First-principles data

Crystal & Symmetry & System & Method & Remark & Change in defect formation energy at -1.5% volumetric strain under hydrostatic deformation, charge state 0 [meV] & Change in defect formation energy at +1.5% volumetric strain under hydrostatic deformation, charge state 0 [meV] & Strain-induced shift in formation energy under -2% in-plane biaxial strain on (001), charge state q = 0 [meV] & Strain-induced shift in formation energy under +2% in-plane biaxial strain on (001), charge state q = 0 [meV] & Formation energy change ΔE_form of the defect in charge state 0 (uniaxial stress ∥ [100], -1% strain) [meV] & Formation energy change ΔE_form of the defect in charge state 0 (uniaxial stress ∥ [100], +1% strain) [meV] \\
\hline
InGaZnO4 & P2/m & pair made of substitutional Al on the Ga site and an interstitial F atom, cations ordered, energetically most favourable configuration at each charge & HSE06 & the supercell may bias an open shell's anisotropy; not checked against measurements & 109 & -113 & 391 & -371 & 57 & -54 \\